Computed values

With r²SCAN+rVV10 with HSE06 band edges, we obtain for N on S's site in ottemannite Sn2S3 (Pnma) (site 4c at 0.02 0.25 0.39) a no. of unpaired e⁻ (charge +1) of 0.00, a no. of unpaired e⁻ (charge 0) of 1 and a no. of unpaired e⁻ (charge -1) of 0.00.